{"compound": "PtV8 (101)", "space_group": "I4/mmm", "system": "11.4 Å thin film", "method": "optB88-vdW", "DOS near EF (about ±0.2 eV) [states/eV per atom]": 1.116}
{"compound": "AlPt9Nb2", "space_group": "P4/mmm", "system": "neutral Pt monovacancy (V_{Pt}) (site 1 of 4), 24-atom cell, chemical potentials of the pure elements", "method": "PET-OMAD-S (machine-learned potential)", "E_form [eV]": 1.75}
{"compound": "PdCoFe10", "space_group": "C2/m", "method": "HSE12s", "net magnetic moment μ [Bohr magnetons per atom]": 2.88}
{"compound": "Hf5S3Se7", "space_group": "P3m1", "system": "Te substituting for S (site 1 of 3), 1 in 9", "method": "r²SCAN+D3(BJ)", "computed largest spacing between adjacent energy levels near the Fermi level [eV]": 0.757, "computed E_gap (HOMO-LUMO) [eV]": 0.757}
{"compound": "Pt3TaCa2Si4", "space_group": "P-4m2", "system": "neutral Ta monovacancy (V_{Ta}), 40-atom cell, chemical potentials of the pure elements", "method": "r²SCAN+rVV10+SOC", "E_form [eV]": 1.67}
{"compound": "ScLi3B2O6", "space_group": "P21/c", "method": "HSE", "lattice parameter a [angstrom]": 4.758, "b-axis length [angstrom]": 5.940, "c-axis lattice parameter [angstrom]": 9.377}
{"compound": "Al8Mn4ScHf", "space_group": "P4/mmm", "method": "HSE", "remark": "doubtful: it includes the strain energy of another functional's geometry", "ΔHf [eV/atom]": -0.16}
{"compound": "SnNi3", "space_group": "I4/mmm", "system": "Al-for-Sn substitution (Al_{Sn}), on 1 of 8 sublattice sites", "method": "HSE", "DOS near EF (about ±0.4 eV) [states/eV per atom]": 0.418}